Simulation summary

PET-OMat-S (machine-learned potential) run on Li3InSc8Ni4 (space group I4/mmm) finished: cell volume per atom = 19.0 Å3/atom
hybrid DFT (HSE06) run on MgCd2Hg2Se5 (space group R3m) finished: cell volume per atom = 28.7 Å3/atom
DFT (r2SCAN) run on MgSn2HgTe4 (space group P2/m) finished: cell volume per atom = 29.9 Å3/atom
DFT (PBEsol) run on Cd3Hg2S4Se (space group Imm2) finished: cell volume per atom = 20.6 Å3/atom